DFT results

At the HSE06 level, Na2LiTiF6 (space group P21/c, no. 14) shows a largest absolute integrated magnetization in any Ti atomic sphere of 0.71 μ_B.
According to r2SCAN, MgCoZn (space group Imma, no. 74) has a C44 of 65.0 GPa, a C55 of 59.4 GPa and a C66 of 42.2 GPa.